Simulation summary

formula; symmetry; system; method; remark; result
ZnBa2SeO6; Fm-3m; constrained to the Ba2ZnTeO6 lattice; MACE-MPA-0 (machine-learned potential); without LO-TO splitting; highest Γ-point phonon frequency 516 cm⁻¹
MoGeSi; I4mm; under biaxial strain of +1.5% in the (001) plane; PBEsol; -; "unit cell dimension a 3.294 Å; lattice parameter c 7.964 Å; density 7.556 g/cc; nearest-neighbor distance averaged over all atoms 2.617 Å; shortest Si–X distance (X in the first shell) 2.601 Å; longest Si–neighbour distance in the first coordination sphere 2.715 Å"
cobalt nickel germanide CoNiGe4; R-3m; -; PET-OMat-S (machine-learned potential); -; "elastic modulus C44 37.41 GPa; Poisson's ratio (Voigt–Reuss–Hill average) 0.377; polycrystalline longitudinal elastic wave velocity v_l 4.758 km s⁻¹; polycrystalline shear wave velocity 2.118 km s⁻¹; Θ_D (elastic) 286.8 K"
Ga8P7As; Cm; -; MS2; -; calculated E_g 1.8 eV